When CdCu2GeS3Se in Cm, no. 8 is calculated with GGA-PBEsol, the volume is 20.1 Å³/atom. We ran PET-OMat-S (machine-learned potential) on CdMg2BN3 in P6_3/mmc, no. 194 and found that its volume is 14.0 Å³/atom.